First-principles data

LDA predicts that Pt4Sb4Sc3Y [P-43m] has a formation energy of -1.22 eV atom⁻¹.
PBEsol gives Ra2SrSe3 [Immm] an ω_max(Γ) of the simulation cell of 138.6 cm⁻¹.
r2SCAN+D3(BJ) gives ordered Ga0.6Al0.4P0.6Sb0.4 [Imm2] an average volume per atom of 23.2 A^3/atom.
r2SCAN predicts that FGeLaN2 [Cmcm] has an average volume per atom of 15.9 A^3/atom.
LDA gives α-O4SnW ((100) biaxial strain, ε = +1.5%) (remark: doubtful: the cell may not be fully relaxed) a calculated minimum direct band gap of 1.628 eV. Measurements on unstrained O4SnW (β, P213) find an optical gap of 2.91 eV (powder, microcubes).
PBEsol predicts that CaRhSi [P4/nmm] has a bulk modulus B of 77 GPa.
rSCAN predicts that InPbSb [P63mc] (remark: doubtful) has a DOS within ~0.2 eV of EF of 0.302 states/eV per atom.
LDA gives GaInScY [F-43m] a DOS within ~0.2 eV of EF of 0.565 states/eV per atom and a mean magnitude of the group velocity on the Fermi surface of 3.852 10⁵ m/s.
r2SCAN predicts that pyrite-type lead dioxide (shear strain of +3% between the [110] and [001] directions) has a lowest zone-center optical phonon frequency (negative if imaginary) of 15.99 cm⁻¹.
PET-OMat-S (machine-learned potential) predicts that inverse Heusler CoFe2Si ((001) biaxial strain, ε = -0.75%) has a lowest zone-center optical phonon frequency (negative if imaginary) of 254.5 cm⁻¹.
r2SCAN predicts that Rh3SnSr2 [R-3m] has a resistivity ρ at 300 K of 33.3 μΩ-cm.
r2SCAN+rVV10 predicts that BiF6NiRb [P3] (remark: doubtful: it relaxed to a cell whose proportions differ from the given one's by over 8%) has a formation energy of -2.58 eV atom⁻¹.